{"compound": "SiTi", "space_group": "Pnma", "system": "Ni diffusion by exchange with a vacancy, on the Si site, paired with a V_Si, axes b < c < a", "method": "RPBE on r2SCAN geometries", "remark": "not checked against measurements; an upper bound; activation energies built on it missed their lab check", "E_m along [010] [eV]": 2.64, "upper bound on the 3D migration barrier [eV]": 2.71, "highest transition-state energy among the impurity hops, referenced to the ground-state impurity–vacancy complex [eV]": 1.10}